Calculated properties

crystal; system; method; remark; result
elementary step RuO4* → RuO3* + O* on O-covered Ru(10-15) with 8.9 preadsorbed O atoms per nm²; slab area 1.35 × 10⁻¹⁴ cm² per cell; rev-vdW-DF2; "this method missed its lab check on clean surfaces' barriers; the barrier may be too high, as the path starts above the reactants' lowest state; the layer rearranges into a higher form than its reference, and a lower one may exist; the search may have missed a lower arrangement of the layer; the saddle is mainly another motion than the bond's breaking"; "energy of the transition state relative to the gas-phase reactant -3.13 eV; energy of the transition state less that on the clean surface, both relative to the gas 3.33 eV"
decomposition of surface-bound CH3CH2OH to surface-bound CH3CH2O and H on Mo(110) with 5.3 coadsorbed Br atoms per nm²; slab area 1.12 × 10⁻¹⁴ cm² per cell; optB88-vdW//rev-vdW-DF2; "the same calculation in rev-vdW-DF2 missed its lab check on clean surfaces' barriers; the layer rearranges into a higher form than its reference, and a lower one may exist; any barrier to entering the layer is left out"; energy of the transition state relative to the gas-phase reactant -0.30 eV